Crystal, Case, Functional, Remark, Energy (enthalpy) relative to AbBcBbA BcCaCcB stacking [meV per unit cell]
parallel MoSi2N4 bilayer halfway between AbBcBbA BcCaCcB and AbBcBbA CaAbAaC stacking, "4 GPa out-of-plane compression, bottom-to-top site notation, anions capitalized", HSE06-D3(BJ) on r2SCAN+rVV10 geometries, "not checked against measurements; sensitive to the layer spacing, which this method didn't relax", 31.64
parallel WSi2N4 bilayer halfway between AbBcBbA BcCaCcB and AbBcBbA CaAbAaC stacking, "4 GPa out-of-plane compression, bottom-to-top site notation, anions capitalized", HSE06-D3(BJ) on r2SCAN+rVV10 geometries, "not checked against measurements; sensitive to the layer spacing, which this method didn't relax", 31.52